Calculated properties

| Compound | Case | Method | Remark | Harmonic frequency [1/cm] | Harmonic frequency with H replaced by D [1/cm] |
|---|---|---|---|---|---|
| α-cristobalite SiO2(101) with 4.9 single silanols per nm² | band of the Si-O stretch of O bonded to Hf and Si (mixed with the Hf-O stretch of O bonded to Hf and Si; one mode per cell) at the reacting site before the step O-HfBr3* + H2S → O-HfBr2(SH)* + HBr (earlier: HfBr4 binds at O-H and loses Br as HBr), 1.6 nm² cell | r2SCAN+rVV10 | such values missed their lab check in r2SCAN+rVV10 | 1024 | 1025 |